DFT results

[r2SCAN on HSE06 geometries] sapphire (Al₂O₃), hafnium–fluorine complex (Hf_Al–F_O), charge -1, spin 1/2, about C1 symmetry, nucleus: Al with 5 O at 1.81 to 2.05 Å, 2.68 Å from the atom with the most spin: ²⁷Al C_Q = -10.1 MHz, Voronoi atomic spin population ρ = 0.134 electrons